Calculated properties

We ran rev-vdW-DF2 on cyclo[CH(SiI)CHCHCHCH]/Mo3Si(110) adsorption system (Si-terminated surface) and found that its longest C-C bond length within the adsorbate is 1.55 Å.
When MoO(CH2CHCH2)/Mo(111) is calculated with rev-vdW-DF2, the longest C-C bond length within the adsorbate is 1.46 Å and the Mo-O bond length within the adsorbate is 2.01 Å.
When cyclo[CH(CH2CH3)CH2CH2CH2CH2] adsorbed on Co/Si-terminated CoSi2(110) is calculated with rev-vdW-DF2, the longest C-C bond length within the adsorbate is 1.55 Å.
We ran rev-vdW-DF2 on the adsorbed Si(CH3)(OC(CH3)(CHC(CH3)(O))) species on the (111) facet of Ni and found that its longest C-C bond length within the adsorbate is 1.51 Å.
When BH2OC(CH3)(CHC(CH3)(O)) adsorbed on Cu(111) is calculated with rev-vdW-DF2, the longest C-C bond length within the adsorbate is 1.51 Å.
We ran rev-vdW-DF2 on Ti(N(CH3)2)Cp adsorbed on Si-terminated C49-TiSi2(021) (axes a < c < b) (remark: some starts fell apart, so it may be short-lived) and found that its longest C-C bond length within the adsorbate is 1.43 Å.
We ran rev-vdW-DF2 on CH3CH(CH3)CH2CH(CH3)CH3/Ru(10-15) and found that its longest C-C bond length within the adsorbate is 1.54 Å.
We ran rev-vdW-DF2 on cyclo-CH2CH2CH2CH2CH2 adsorbed on the N/Ti-terminated TiN(100) surface and found that its longest C-C bond length within the adsorbate is 1.55 Å.
We ran rev-vdW-DF2 on a cyclo[CH(SiH2)CHCHCHCH] adsorbate on IrSi(011) with Si termination (axes b < a < c) and found that its longest C-C bond length within the adsorbate is 1.58 Å.
We ran rev-vdW-DF2 on AlBr(CH3CH(CH2)CH3)3 adsorbed on the mixed Al–Sc termination of Al3Sc(111) and found that its longest C-C bond length within the adsorbate is 1.56 Å and its C-H bond length within the adsorbate is 1.14 Å.
When Si-terminated PtSi(011) slab (axes b < a < c) carrying adsorbed CH3CH2CH3 is calculated with rev-vdW-DF2, the longest C-C bond length within the adsorbate is 1.53 Å.
When Ti(cyclo[CCHCHCHCHCH]) adsorbed on Si/Ti-terminated Ti5Si3(0001) is calculated with rev-vdW-DF2 (remark: the program warned about an electronic state), the longest C-C bond length within the adsorbate is 1.48 Å.